Simulation summary

When a Cl atom (bonded to 3 Mo of the surface) of reacted AlMe2Cl (split into C2H6Al (on Mo) and Cl (on Mo)) on pristine Mo(110) (coverage 0.89 per nm²) is calculated with r2SCAN on r2SCAN+rVV10 geometries (remark: other products may be lower), the ground-state Bader charge of Cl is -0.66 e, the Bader charge of Cl with the core hole (hole charge included) is -0.13 e and the number of electrons gained by the adsorbate on core-hole formation from Bader analysis, which overestimates the charge transfer is 0.52.
When a Cl atom (in Cl2Ta; bonded to Ta) of the adsorbed product of the step O-H* + (O)2TaCl3* → (O)3TaCl2* + HCl (earlier: TaCl5 binds at O-H and loses Cl as HCl, then the grafted group loses Cl as HCl to another O-H) on amorphous SiO2 with 4.1 OH per nm² (coverage 0.69 per nm²) is calculated with r2SCAN on r2SCAN+rVV10 geometries (remark: one small patch, and a learned potential made the glass; the surface is metastable, as it has a lower form; the product may have lower forms), the ground-state Bader charge of Cl is -0.48 e, the Bader charge of Cl with the core hole (hole charge included) is 0.15 e and the number of electrons gained by the adsorbate on core-hole formation from Bader analysis, which overestimates the charge transfer is 0.30.
We ran r2SCAN on r2SCAN+rVV10 geometries on a Cl atom (in Cl4Mo; bonded to Mo, and to 2 Ru of the surface; one of 2 alike) of the adsorbed product of the step MoCl5 → MoCl4* + Cl* on pristine Ru(0001) (coverage 0.99 per nm²) (remark: the product may have lower forms) and found that its ground-state Bader charge of Cl is -0.54 e, its Bader charge of Cl with the core hole (hole charge included) is -0.04 e and its number of electrons gained by the adsorbate on core-hole formation from Bader analysis, which overestimates the charge transfer is 0.68.
We ran r2SCAN on r2SCAN+rVV10 geometries on a Cl atom (bonded to 3 Ir of the surface) of reacted SiMe2Cl2 (split into C2H6ClSi (on Ir) and Cl (on Ir)) on pristine Ir(111) (coverage 0.98 per nm²) (remark: other products may be lower) and found that its ground-state Bader charge of Cl is -0.37 e, its Bader charge of Cl with the core hole (hole charge included) is 0.00 e and its number of electrons gained by the adsorbate on core-hole formation from Bader analysis, which overestimates the charge transfer is 0.67.
We ran r2SCAN on r2SCAN+rVV10 geometries on a Cl atom (bonded to Hf of the surface; accepting an H bond from O) of reacted Si2Cl6 (split into Cl5Si2 (on Hf and O) and Cl (on Hf)) on HfO2(-111) (monoclinic, hydroxylated, 2.3 terminal OH nm⁻² + 2.3 bridging OH nm⁻²) (coverage 0.76 per nm²) (remark: other products may be lower) and found that its ground-state Bader charge of Cl is -0.69 e, its Bader charge of Cl with the core hole (hole charge included) is 0.04 e and its number of electrons gained by the adsorbate on core-hole formation from Bader analysis, which overestimates the charge transfer is 0.23.
When a Cl atom (in Cl2Ti; bonded to Ti; accepting an H bond from O; one of 2 alike) of the adsorbed product of the step O-H* + O-TiCl3* → (O)2TiCl2* + HCl (earlier: TiCl4 binds at O-H and loses Cl as HCl) on hydroxylated anatase TiO2(001), with 4.7 terminal OH per nm² (coverage 0.78 per nm²) is calculated with r2SCAN on r2SCAN+rVV10 geometries (remark: the real surface's full reconstruction is left out; the product may have lower forms), the ground-state Bader charge of Cl is -0.57 e, the Bader charge of Cl with the core hole (hole charge included) is 0.10 e and the number of electrons gained by the adsorbate on core-hole formation from Bader analysis, which overestimates the charge transfer is 0.27.
We ran r2SCAN on r2SCAN+rVV10 geometries on a Cl atom (in Cl4Ta; bonded to Ta, and to In of the surface) of reacted TaCl5 (split into Cl4Ta (on In and O) and Cl (on Ga)) on OH-terminated amorphous InGaZnO4 (6.9 OH nm⁻²) (coverage 0.86 per nm²) (remark: one small patch, and a learned potential made the glass; the surface is metastable, as it has a lower form; other products may be lower) and found that its ground-state Bader charge of Cl is -0.63 e, its Bader charge of Cl with the core hole (hole charge included) is 0.04 e and its number of electrons gained by the adsorbate on core-hole formation from Bader analysis, which overestimates the charge transfer is 0.21.
When a Cl atom (in Cl3Hf; bonded to Hf, and to Ga of the surface; one of 2 alike) of the adsorbed product of the step HfCl4 → HfCl3* + Cl* on pristine GaN (10-10) facet (coverage 1.01 per nm²) is calculated with r2SCAN on r2SCAN+rVV10 geometries (remark: the product may have lower forms), the ground-state Bader charge of Cl is -0.64 e, the Bader charge of Cl with the core hole (hole charge included) is 0.04 e and the number of electrons gained by the adsorbate on core-hole formation from Bader analysis, which overestimates the charge transfer is 0.27.
We ran r2SCAN on r2SCAN+rVV10 geometries on a Cl atom (bonded to Ge of the surface) of the adsorbed product of the step HfCl4 → HfCl3* + Cl* on p(2×2) asymmetric-dimer reconstruction of clean Ge(100) (coverage 0.78 per nm²) (remark: the product may have lower forms) and found that its ground-state Bader charge of Cl is -0.57 e, its Bader charge of Cl with the core hole (hole charge included) is 0.07 e and its number of electrons gained by the adsorbate on core-hole formation from Bader analysis, which overestimates the charge transfer is 0.29.
When a Cl atom (bonded to Hf; Cl-Hf 2.36 Å) of intact adsorbed HfCl4 on clean amorphous Al2O3 surface (coverage 0.90 per nm²) is calculated with r2SCAN on r2SCAN+rVV10 geometries (remark: one small patch, and a learned potential made the glass; at best metastable, as a reacted form is lower), the ground-state Bader charge of Cl is -0.61 e, the Bader charge of Cl with the core hole (hole charge included) is 0.08 e and the number of electrons gained by the adsorbate on core-hole formation from Bader analysis, which overestimates the charge transfer is 0.14.
We ran r2SCAN on r2SCAN+rVV10 geometries on a Cl atom (bonded to Hf) of intact adsorbed HfCl4 on clean C54-TiSi2(001) (coverage 0.64 per nm²) (remark: the thin slab distorts; the surface is metastable, as it has a lower form; partly dissociated, with a bond stretched by over 18%) and found that its ground-state Bader charge of Cl is -0.66 e, its Bader charge of Cl with the core hole (hole charge included) is 0.02 e and its number of electrons gained by the adsorbate on core-hole formation from Bader analysis, which overestimates the charge transfer is 0.60.
We ran r2SCAN on r2SCAN+rVV10 geometries on a Cl atom (no bond to the surface; accepting 5 H bonds from N) of reacted HCl (split into Cl (with no bond to the surface) and H (on N)) on β-Si3N4 (0001) facet functionalized with NH2 at 6.0/nm² and NH at 6.0/nm² (coverage 0.67 per nm²) (remark: other products may be lower) and found that its ground-state Bader charge of Cl is -0.78 e, its Bader charge of Cl with the core hole (hole charge included) is 0.02 e and its number of electrons gained by the adsorbate on core-hole formation from Bader analysis, which overestimates the charge transfer is 0.20.